Calculated properties

bare β-Si3N4(0001), surface N atom (bonded to 2 Si, and to Si of the adsorbate; 0.1 Å below the adsorbate-free surface's top heavy atom) beside reacted SiMe3(NMe2) (split into C4H11NSi (on N and Si), H (on N) and CH3 (on Si)), coverage 0.67 per nm²
functional: HSE06 ΔSCF on r2SCAN+rVV10 geometries
remark: its lab check passed, but had no case like this; the surface is metastable, as it has a lower form; other products may be lower
EB(N 1s) (adsorbate-free surface E_vac = 0, calibrated to one experimental line): 403.48 eV
N 1s core-level shift with respect to the substrate line: 0.83 eV